Computed values

A (11-20) slab of BiCa2LaO6 in R-3, rhombohedral (6.0 Å thin film) was studied in PBEsol+D3(BJ), where its electron affinity equals 3.98 eV.

Within HSE, the (101) surface of BaAl2Si2 in I4/mmm (12.0 Å film) is found to have a density of states within about 0.2 eV of the Fermi level of 0.300 states/eV per atom.